At the r2SCAN with HSE06 band edges level, Ta5B6 on Si(110) (remark: this method failed its lab check) shows an electron barrier of 0.50 eV and a hole barrier of 0.62 eV.